Calculations on an O atom (bonded to 2 Ga and 1 Zn; 2.68 Å from the defect) at an O vacancy (charge 0; the missing O was bonded to 2 Ga and 1 Zn; nearest metals Ga at 1.2 Å, Ga at 1.6 Å, Zn at 2.1 Å, Zn at 2.8 Å and Ga at 3.2 Å) in a-Ga-Zn-O (cation ratio Ga:Zn = 1:1) with LAK on r2SCAN geometries (remark: such values missed their lab check; a learned potential made the glass) yield a ¹⁷O quadrupolar coupling constant C_Q of 4.69 MHz. Calculations on an O atom (bonded to 3 In and 1 Zn; 3.46 Å from the defect) at an O vacancy (charge 0; the missing O was bonded to 2 In, 1 Ga and 1 Zn; nearest metals Ga at 1.5 Å, In at 2.1 Å, In at 2.6 Å, Zn at 2.9 Å and Zn at 3.0 Å) in amorphous In-Ga-Zn oxide (In:Ga:Zn = 3:2:1) with r2SCAN meta-GGA (remark: such values missed their lab check; a learned potential made the glass) yield a ¹⁷O quadrupolar coupling constant C_Q of 2.32 MHz and an electric field gradient asymmetry parameter of 0.86. With r2SCAN meta-GGA, we obtain for an O atom (neighbours Ga at 2.04 Å (which has 5 O), In at 2.14 Å (5 O), In at 2.26 Å (6 O), In at 2.26 Å (5 O); 2.24 Å from the defect) at an O vacancy (charge +2; the missing O was bonded to 3 In and 1 Ga; nearest metals In at 2.3 Å, In at 2.3 Å, Ga at 2.5 Å, In at 2.9 Å and Ga at 3.6 Å) in a-In-Ga-O (cation ratio In:Ga = 1:2) (remark: such values missed their lab check; a learned potential made the glass; includes a lasting rearrangement of the glass) a ¹⁷O quadrupolar coupling constant C_Q of 1.67 MHz and an electric field gradient asymmetry parameter of 0.64. With LAK on r2SCAN geometries, we obtain for an O atom (bonded to 1 In and 3 Zn; 3.16 Å from the defect) at interstitial H (charge +1; as a hydroxyl; nearest metals Zn at 2.3 Å, In at 2.5 Å, In at 2.6 Å, In at 2.8 Å and In at 2.9 Å) in a-In-Zn-O (cation ratio In:Zn = 1:2) (remark: such values missed their lab check; a learned potential made the glass) a ¹⁷O quadrupolar coupling constant C_Q of 2.54 MHz. With r2SCAN meta-GGA, we obtain for an O atom (bonded to 2 In and 1 Zn; 2.53 Å from the defect) at interstitial H (charge +1; as a hydroxyl; nearest metals Zn at 2.4 Å, Ga at 2.4 Å, In at 2.6 Å, In at 2.6 Å and In at 2.7 Å) in amorphous mixed oxide of indium, gallium and zinc in the atomic proportions 1:2:1 (remark: such values missed their lab check; a learned potential made the glass) a ¹⁷O quadrupolar coupling constant C_Q of 4.64 MHz and an electric field gradient asymmetry parameter of 0.27. Calculations on an O atom (bonded to 2 Ga and 1 Zn; 2.66 Å from the defect) at an O vacancy (charge 0; the missing O was bonded to 2 Ga and 1 Zn; nearest metals Ga at 1.4 Å, Ga at 1.7 Å, Zn at 2.1 Å, Ga at 3.5 Å and Ga at 3.8 Å) in a-Ga-Zn-O (cation ratio Ga:Zn = 2:1) with HSE06 on r2SCAN geometries (remark: such values missed their lab check; a learned potential made the glass) yield a ¹⁷O quadrupolar coupling constant C_Q of 6.10 MHz. With LAK on r2SCAN geometries, we obtain for an O atom (bonded to 4 In; 3.85 Å from the defect) at interstitial H (charge +1; as a hydroxyl; nearest metals Zn at 2.5 Å, In at 2.6 Å, In at 2.6 Å, In at 3.3 Å and Zn at 3.4 Å) in amorphous mixed oxide of indium, gallium and zinc in the atomic proportions 4:1:1 (remark: such values missed their lab check; a learned potential made the glass) a ¹⁷O quadrupolar coupling constant C_Q of -2.85 MHz. Calculations on an O atom (bonded to 2 Ga and 1 Zn; 2.91 Å from the defect) at an O vacancy holding one H (charge -1; as H on metal; the missing O was bonded to 2 Ga and 1 Zn; nearest metals Ga at 1.5 Å, Ga at 1.7 Å, Zn at 2.1 Å, Zn at 3.2 Å and Zn at 3.4 Å) in amorphous mixed oxide of indium, gallium and zinc in the atomic proportions 1:1:2 with HSE06 on r2SCAN geometries (remark: such values missed their lab check; a learned potential made the glass; metals trap two of the electrons, and in HSE06 such forms are almost never as stable as charge +1) yield a ¹⁷O quadrupolar coupling constant C_Q of 5.34 MHz. With HSE06 on r2SCAN geometries, we obtain for an O atom (neighbours Ga at 1.99 Å (which has 5 O), In at 2.15 Å (5 O), In at 2.18 Å (6 O), In at 2.45 Å (5 O); 2.8 Å from the defect) at an O vacancy (charge +2; the missing O was bonded to 3 In; nearest metals In at 2.7 Å, In at 2.7 Å, Ga at 2.8 Å, In at 2.9 Å and In at 3.2 Å) in a-In-Ga-O (cation ratio In:Ga = 1:1) (remark: such values missed their lab check; a learned potential made the glass) a ¹⁷O quadrupolar coupling constant C_Q of 4.20 MHz and an electric field gradient asymmetry parameter of 0.52. Calculations on an O atom (bonded to 3 Ga; 3.49 Å from the defect) at interstitial H (charge +1; as a hydroxyl; nearest metals Ga at 2.4 Å, Ga at 2.5 Å, Ga at 2.8 Å, Ga at 3.0 Å and Ga at 3.1 Å) in Ga2O3 in the amorphous phase with LAK on r2SCAN geometries (remark: such values missed their lab check; a learned potential made the glass; includes a lasting rearrangement of the glass) yield a ¹⁷O quadrupolar coupling constant C_Q of 4.29 MHz. Calculations on an O atom (bonded to 4 In at 2.10 to 2.31 Å) in a-In-Ga-O (cation ratio In:Ga = 2:1) (no defects, quench #5) with LAK on r2SCAN geometries (remark: such values missed their lab check; a learned potential made the glass; the sign means little, as η is near 1) yield a ¹⁷O quadrupolar coupling constant C_Q of -2.27 MHz. Calculations on an O atom (bonded to 1 Ga and 2 Zn; 2.78 Å from the defect) at an O vacancy holding two H (charge 0; as two H on metals; the missing O was bonded to 4 Zn; nearest metals Zn at 2.0 Å, Zn at 2.1 Å, Zn at 2.4 Å, Zn at 2.8 Å and Zn at 2.9 Å) in a-Ga-Zn-O (cation ratio Ga:Zn = 1:5) with HSE06 on r2SCAN geometries (remark: such values missed their lab check; a learned potential made the glass; includes a lasting rearrangement of the glass; the sign means little, as η is near 1) yield a ¹⁷O quadrupolar coupling constant C_Q of -5.17 MHz. Calculations on an O atom (bonded to 2 In and 2 Zn; 3.42 Å from the defect) at an O vacancy with one H 3.5 Å away (charge -1; as H on metal; the missing O was bonded to 1 In and 3 Zn; the metals nearest to the vacant site are Zn at 1.5 Å, Zn at 2.0 Å, Zn at 2.1 Å, In at 2.1 Å and In at 3.5 Å) in amorphous In-Zn oxide (In:Zn = 1:3) with HSE06 on r2SCAN geometries (remark: such values missed their lab check; a learned potential made the glass; it may ionize in a larger cell; metals trap two of the electrons, and in HSE06 such forms are almost never as stable as charge +1) yield a ¹⁷O quadrupolar coupling constant C_Q of -1.58 MHz. With r2SCAN meta-GGA, we obtain for an O atom (bonded to 3 In; 3.55 Å from the defect) at interstitial H (charge +1; as a hydroxyl; nearest metals In at 2.6 Å, In at 2.7 Å, In at 3.1 Å, In at 3.3 Å and In at 3.4 Å) in In2O3 in the amorphous phase (remark: such values missed their lab check; a learned potential made the glass; includes a lasting rearrangement of the glass) a ¹⁷O quadrupolar coupling constant C_Q of 6.08 MHz and an electric field gradient asymmetry parameter of 0.29. Calculations on an O atom (bonded to 1 In, 1 Ga and 2 Zn; to 1 In and 3 Zn without the defect; 3.45 Å from the defect) at an O vacancy holding two H (charge 0; as two H on metals; the missing O was bonded to 4 Zn; nearest metals Zn at 1.9 Å, Zn at 1.9 Å, Zn at 1.9 Å, Zn at 2.2 Å and Ga at 3.5 Å) in amorphous mixed oxide of indium, gallium and zinc in the atomic proportions 5:1:6 with LAK on r2SCAN geometries (remark: such values missed their lab check; a learned potential made the glass) yield a ¹⁷O quadrupolar coupling constant C_Q of 2.29 MHz. Calculations on an O atom (bonded to 3 Ga; 2.57 Å from the defect) at interstitial H (charge -1; as H on metal; nearest metals Ga at 1.6 Å, In at 2.1 Å, Ga at 3.0 Å, Ga at 3.0 Å and Ga at 3.3 Å) in a-In-Ga-O (cation ratio In:Ga = 1:5) with r2SCAN meta-GGA (remark: such values missed their lab check; a learned potential made the glass; usually not the lowest form at this charge) yield a ¹⁷O quadrupolar coupling constant C_Q of 4.17 MHz and an electric field gradient asymmetry parameter of 0.59. Calculations on an O atom (bonded to 3 Ga at 1.89 to 1.92 Å) (the higher in coupling of 2 such) in a-Ga-Zn-O (cation ratio Ga:Zn = 5:1) (no defects, quench #5) with LAK on r2SCAN geometries (remark: such values missed their lab check; a learned potential made the glass) yield a ¹⁷O quadrupolar coupling constant C_Q of 5.78 MHz. Calculations on an O atom (bonded to 2 In, 1 Ga and 1 Zn; 2.53 Å from the defect) at interstitial H (charge +1; as a hydroxyl; nearest metals In at 2.5 Å, In at 2.6 Å, Ga at 2.6 Å, Zn at 2.7 Å and In at 2.7 Å) in amorphous mixed oxide of indium, gallium and zinc in the atomic proportions 2:1:3 with HSE06 on r2SCAN geometries (remark: such values missed their lab check; a learned potential made the glass) yield a ¹⁷O quadrupolar coupling constant C_Q of 2.49 MHz. Calculations on an O atom (bonded to 3 In and 1 Zn; 2.82 Å from the defect) at interstitial H (charge -1; as H on metal; nearest metals In at 1.8 Å, In at 1.8 Å, In at 3.2 Å, In at 3.5 Å and In at 3.6 Å) in amorphous In-Zn oxide (In:Zn = 2:1) with HSE06 on r2SCAN geometries (remark: such values missed their lab check; a learned potential made the glass; usually not the lowest form at this charge; includes a lasting rearrangement of the glass) yield a ¹⁷O quadrupolar coupling constant C_Q of -2.38 MHz. With r2SCAN meta-GGA, we obtain for an O atom (bonded to 2 Ga and 1 Zn; 3.52 Å from the defect) at an O vacancy (charge 0; the missing O was bonded to 4 Zn; nearest metals Zn at 1.6 Å, Zn at 1.8 Å, Zn at 1.8 Å, Zn at 2.9 Å and Zn at 3.1 Å) in amorphous mixed oxide of indium, gallium and zinc in the atomic proportions 1:3:6 (remark: such values missed their lab check; a learned potential made the glass) a ¹⁷O quadrupolar coupling constant C_Q of 5.32 MHz and an electric field gradient asymmetry parameter of 0.78. Calculations on an O atom (bonded to 2 In and 1 Ga; 3.83 Å from the defect) at interstitial H (charge +1; as a hydroxyl; nearest metals Ga at 2.4 Å, Zn at 2.6 Å, In at 3.0 Å, Ga at 3.1 Å and Zn at 3.3 Å) in amorphous In-Ga-Zn oxide (In:Ga:Zn = 1:3:2) with HSE06 on r2SCAN geometries (remark: such values missed their lab check; a learned potential made the glass) yield a ¹⁷O quadrupolar coupling constant C_Q of 5.90 MHz. With LAK on r2SCAN geometries, we obtain for an O atom (bonded to 3 In and 1 Ga at 2.08 to 2.41 Å) in amorphous In-Ga-Zn oxide (In:Ga:Zn = 3:1:1) (defect-free, quenched sample 7) (remark: such values missed their lab check; a learned potential made the glass) a ¹⁷O quadrupolar coupling constant C_Q of 1.00 MHz. With r2SCAN meta-GGA, we obtain for an O atom (bonded to 1 In and 3 Zn; 3.05 Å from the defect) at an O vacancy holding two H (charge +2; as one H on metal and a hydroxyl; the missing O was bonded to 1 In, 1 Ga and 2 Zn; nearest metals Ga at 1.9 Å, Zn at 2.0 Å, In at 2.6 Å, Ga at 3.3 Å and Zn at 3.5 Å) in amorphous mixed oxide of indium, gallium and zinc in the atomic proportions 1:1:4 (remark: such values missed their lab check; a learned potential made the glass; the structure isn't a minimum in HSE06) a ¹⁷O quadrupolar coupling constant C_Q of 3.02 MHz and an electric field gradient asymmetry parameter of 0.58. With LAK on r2SCAN geometries, we obtain for an O atom (bonded to 1 In, 1 Ga and 1 Zn at 1.82 to 2.11 Å) in amorphous mixed oxide of indium, gallium and zinc in the atomic proportions 1:4:1 (no defects, quench #5) (remark: such values missed their lab check; a learned potential made the glass) a ¹⁷O quadrupolar coupling constant C_Q of 4.97 MHz. Calculations on an O atom (bonded to 2 In and 2 Ga; to 1 In and 2 Ga without the defect; 3.34 Å from the defect) at an O vacancy holding one H (charge +1; as H on metal; the missing O was bonded to 1 In and 2 Ga; nearest metals Ga at 1.8 Å, In at 1.9 Å, Ga at 2.8 Å, Ga at 3.3 Å and Ga at 3.4 Å) in amorphous mixed oxide of indium, gallium and zinc in the atomic proportions 2:3:1 with HSE06 on r2SCAN geometries (remark: such values missed their lab check; a learned potential made the glass) yield a ¹⁷O quadrupolar coupling constant C_Q of -2.45 MHz. With r2SCAN meta-GGA, we obtain for an O atom (of a hydroxyl; neighbours Zn at 2.02 Å (which has 5 O), In at 2.33 Å (5 O), In at 2.33 Å (5 O); H at 0.991 Å; 0.99 Å from the defect) at interstitial H (charge -1; as a hydroxyl; nearest metals Zn at 2.5 Å, In at 2.7 Å, In at 2.8 Å, In at 3.0 Å and Zn at 3.1 Å) in amorphous mixed oxide of indium, gallium and zinc in the atomic proportions 2:1:2 (remark: such values missed their lab check; a learned potential made the glass; metals trap two of the electrons, and in HSE06 such forms are almost never as stable as charge +1; includes a lasting rearrangement of the glass) a ¹⁷O quadrupolar coupling constant C_Q of -4.86 MHz and an electric field gradient asymmetry parameter of 0.51. With r2SCAN meta-GGA, we obtain for an O atom (bonded to 4 Zn; 2.55 Å from the defect) at an O vacancy holding two H (charge 0; as two H on metals; the missing O was bonded to 4 Zn; nearest metals Zn at 1.6 Å, Zn at 1.8 Å, Zn at 2.3 Å, Zn at 2.6 Å and Zn at 3.4 Å) in amorphous Ga-Zn oxide (Ga:Zn = 1:2) (remark: such values missed their lab check; a learned potential made the glass) a ¹⁷O quadrupolar coupling constant C_Q of -3.11 MHz and an electric field gradient asymmetry parameter of 0.83. With r2SCAN with semicore states, we obtain for an O atom (bonded to 4 Zn at 1.99 to 2.06 Å) in a-In-Zn-O (cation ratio In:Zn = 1:5) (no defects, quench #6) (remark: such values missed their lab check; a learned potential made the glass) a ¹⁷O quadrupolar coupling constant C_Q of -3.23 MHz. Calculations on an O atom (bonded to 3 In and 1 Ga; 3.09 Å from the defect) at interstitial H (charge +1; as a hydroxyl; nearest metals Ga at 2.4 Å, In at 2.6 Å, In at 2.7 Å, In at 2.9 Å and In at 3.1 Å) in amorphous In-Ga oxide (In:Ga = 3:1) with LAK on r2SCAN geometries (remark: such values missed their lab check; a learned potential made the glass) yield a ¹⁷O quadrupolar coupling constant C_Q of 1.47 MHz. With r2SCAN meta-GGA, we obtain for an O atom (bonded to 3 In; 3.00 Å from the defect) at an O vacancy (charge +2; the missing O was bonded to 4 In; nearest metals In at 2.4 Å, In at 2.4 Å, In at 2.5 Å, In at 2.6 Å and Zn at 3.7 Å) in a-In-Zn-O (cation ratio In:Zn = 5:1) (remark: such values missed their lab check; a learned potential made the glass) a ¹⁷O quadrupolar coupling constant C_Q of 5.19 MHz and an electric field gradient asymmetry parameter of 0.40.